Zr$_{5}$HfN$_{5}$ [C2/m, monoclinic], dilute Si solute / DFT (r2SCAN) / silicon heat of solution 1.54 eV / solution energy of Si at the solubility limit 3.67 eV / change in supercell volume due to one Si atom 15.6 Å3
ε-Fe2N-type W$_{2}$C, dilute Si solute / DFT (r2SCAN) / silicon heat of solution 1.95 eV / solution energy of Si at the solubility limit 2.43 eV / change in supercell volume due to one Si atom -2.6 Å3
Hf6CN2 [P-31m], dilute Si solute / DFT (r2SCAN) / silicon heat of solution 0.39 eV / solution energy of Si at the solubility limit 2.54 eV / change in supercell volume due to one Si atom 10.7 Å3
Nb$_{2}$B$_{3}$ [Cmcm, orthorhombic], dilute Si solute / DFT (r2SCAN) / silicon heat of solution 1.20 eV / solution energy of Si at the solubility limit 1.40 eV / change in supercell volume due to one Si atom 7.8 Å3
V$_{6}$C$_{5}$ [P3$_{1}$12, trigonal], dilute Si solute / DFT (r2SCAN) / silicon heat of solution 2.42 eV / solution energy of Si at the solubility limit 2.96 eV / change in supercell volume due to one Si atom -1.0 Å3
AlNb$_{3}$C [Cmcm, orthorhombic], dilute Si solute / DFT (r2SCAN) / silicon heat of solution -1.62 eV / solution energy of Si at the solubility limit 0.11 eV / change in supercell volume due to one Si atom -3.7 Å3
Ti3B4 [Immm], dilute Si solute / DFT (r2SCAN) / silicon heat of solution -0.32 eV / solution energy of Si at the solubility limit 1.44 eV / change in supercell volume due to one Si atom 8.3 Å3
MoB3 [R-3m], dilute Si solute / DFT (r2SCAN) / silicon heat of solution 2.40 eV / solution energy of Si at the solubility limit 2.58 eV / change in supercell volume due to one Si atom -2.0 Å3